Crystal, System, Method, Remark, Result
Ta in place of one Si atom in the top plane of the Si-terminated hexagonal MoSi2(10-11) surface, -, r2SCAN+rVV10 on rescaled rev-vdW-DF2 geometries, the same calculation in rev-vdW-DF2 missed its lab check on pure metals, "substitutional formation energy E_form (Ta supplied by solid tantalum, Si removed to solid silicon) 1.08 eV; seg. energy (ref. like site at depth 4.5 Å, negative favors this site) -0.69 eV"
W_Ir defect 0.8 Å beneath the Si-terminated (011) surface of IrSi, b < a < c setting, BEEF-vdW on rescaled rev-vdW-DF2 geometries, the same calculation in rev-vdW-DF2 missed its lab check on pure metals, "substitutional formation energy E_form (W supplied by solid tungsten, Ir removed to solid iridium) 2.05 eV; seg. energy (ref. like site at depth 3.5 Å, negative favors this site) 0.32 eV"
Mn_Ir defect 4.4 Å below the Ir(111) surface, -, rev-vdW-DF2, this method missed its lab check on pure metals, "substitutional incorporation energy of an isolated Mn atom, with the displaced Ir placed in solid Ir -4.51 eV"
N substituting for one Co atom at a depth of 0.9 Å in Co/Si-terminated CoSi(100), optimized geometry has N off its nominal site, r2SCAN+rVV10 on rescaled rev-vdW-DF2 geometries, "the same calculation in rev-vdW-DF2 missed its lab check on pure metals; the slab may have a lower magnetic state; the clean slab may be magnetic; metastable, as the impurity lies over 1 eV lower away from the site", "substitution energy of N for Co (N referenced to gas-phase NH3 minus 3/2 H2, Co to ferromagnetic bulk Co) 2.98 eV"
substitutional H at a top-layer Al site of the Al-terminated θ-CuAl2(001) surface, "H sits at the side of the vacancy, whose formation is included", rev-vdW-DF2, "this method missed its lab check on pure metals; metastable, as the impurity lies lower away from the site", "substitution energy (H taken from gaseous ½ H2, Al returned to solid Al) 0.39 eV; seg. energy (ref. like site at depth 4.7 Å, negative favors this site) -0.94 eV"
Pt in place of one Si atom 5.0 Å below the Ni/Si-terminated NiSi(010) surface, axes b < a < c, RPBE on rescaled rev-vdW-DF2 geometries, the same calculation in rev-vdW-DF2 missed its lab check on pure metals, "substitutional formation energy E_form (Pt supplied by solid platinum, Si removed to solid silicon) 1.38 eV"
W in place of one Si atom in the top plane of the Si-terminated MnP-type RhSi(011) surface, axes b < a < c, r2SCAN+rVV10 on rescaled rev-vdW-DF2 geometries, "the same calculation in rev-vdW-DF2 missed its lab check on pure metals; magnetic, but relaxed without spin", "substitutional formation energy E_form (W supplied by solid tungsten, Si removed to solid silicon) 3.99 eV"
Si-terminated NiSi2(111) with one Si atom in the surface plane replaced by I, optimized geometry has I off its nominal site, rev-vdW-DF2, this method missed its lab check on pure metals, "I-for-Si substitutional energy with μ(I) = E(HI, gas) − ½E(H2, gas) and μ(Si) = E(solid Si) per atom -0.58 eV; seg. energy (ref. like site at depth 4.6 Å, negative favors this site) -4.32 eV"
In in place of one Si atom 2.5 Å below the Si-terminated tetragonal WSi2(112) surface, -, r2SCAN+rVV10 on rescaled rev-vdW-DF2 geometries, "the same calculation in rev-vdW-DF2 missed its lab check on pure metals; metastable, as a structure with a displaced host atom lies over 1 eV lower", "substitutional incorporation energy (In source: gaseous InH3 minus 3/2 H2, Si sink: crystalline Si) 0.61 eV; seg. energy (ref. like site at depth 4.4 Å, negative favors this site) 0.28 eV"
Si-terminated Mo3Si(110) with one Si atom in the surface plane replaced by Sn, -, BEEF-vdW on rescaled rev-vdW-DF2 geometries, the same calculation in rev-vdW-DF2 missed its lab check on pure metals, "ΔE_sub for host + α-Sn(s) → Sn-substituted host + Si(s) 0.15 eV; seg. energy (ref. like site at depth 3.2 Å, negative favors this site) -1.66 eV"
P in place of one Rh atom 4.5 Å below the stepped Rh(211) surface, -, RPBE on rescaled rev-vdW-DF2 geometries, the same calculation in rev-vdW-DF2 missed its lab check on pure metals, "substitutional incorporation energy (P source: gaseous PH3 minus 3/2 H2, Rh sink: crystalline Rh) 0.12 eV"
N_W defect 1.5 Å below the W(100) surface, optimized geometry has N off its nominal site, rev-vdW-DF2, "this method missed its lab check on pure metals; metastable, as a structure with a displaced host atom lies over 1 eV lower", "substitutional incorporation energy (N source: gaseous NH3 minus 3/2 H2, W sink: crystalline W) 0.22 eV; seg. energy (ref. like site at depth 4.6 Å, negative favors this site) -2.55 eV"
Cu in place of one Si atom 5.6 Å below the Si-terminated ZrSi2(021) surface, axes c < a < b, rev-vdW-DF2, "this method missed its lab check on pure metals; run without spin, though it may be magnetic", "substitutional formation energy E_form (Cu supplied by solid copper, Si removed to solid silicon) 0.93 eV"
single substitutional F impurity in the surface plane of Al(111), optimized geometry has F off its nominal site, RPBE on rescaled rev-vdW-DF2 geometries, the same calculation in rev-vdW-DF2 missed its lab check on pure metals, "F-for-Al substitutional energy with μ(F) = E(HF, gas) − ½E(H2, gas) and μ(Al) = E(solid Al) per atom -0.99 eV; seg. energy (ref. like site at depth 4.7 Å, negative favors this site) -1.56 eV"
In in place of one Co atom in the top plane of the ferromagnetic Co(0001) surface, In relaxes off the site, BEEF-vdW on rescaled rev-vdW-DF2 geometries, the same calculation in rev-vdW-DF2 missed its lab check on pure metals, "substitution energy of In for Co (In referenced to gas-phase InH3 minus 3/2 H2, Co to ferromagnetic bulk Co) -2.75 eV; seg. energy (ref. like site at depth 4.0 Å, negative favors this site) -1.96 eV"
I in place of one Si atom 1.9 Å below the Co/Si-terminated CoSi2(110) surface, -, RPBE on rescaled rev-vdW-DF2 geometries, the same calculation in rev-vdW-DF2 missed its lab check on pure metals, "I-for-Si substitutional energy with μ(I) = E(HI, gas) − ½E(H2, gas) and μ(Si) = E(solid Si) per atom 3.81 eV; seg. energy (ref. like site at depth 3.8 Å, negative favors this site) -0.21 eV"